{"compound": "clinoenstatite (magnesium metasilicate)", "method": "DFT (r2SCAN)", "splitting of the top two valence bands [eV]": 0.00}
{"compound": "Ti5Ru6As", "space_group": "Immm", "method": "DFT (r2SCAN)", "nearest-neighbour bond length d(Ru–As) [angstrom]": 2.63, "nearest-neighbour bond length d(Ti–Ru) [angstrom]": 2.63}
{"compound": "AuV2O6", "space_group": "Ibam", "method": "r2SCAN+U", "total magnetic moment per atom [μB per atom]": 0.00}
{"compound": "Fr₂AmTe₃O₁₂", "space_group": "R3̄m", "method": "DFT (r2SCAN)", "6d-projected electron count per Am site in the occupied bands": 1.4, "VBM-referenced center of mass of the occupied Am 6d partial DOS [eV]": -3.96, "5f-projected electron count per Am site in the occupied bands": 5.9, "VBM-referenced center of mass of the occupied Am 5f partial DOS [eV]": -1.04, "5s-projected electron count per Te site in the occupied bands": 0.7, "VBM-referenced center of mass of the occupied Te 5s partial DOS [eV]": -10.45}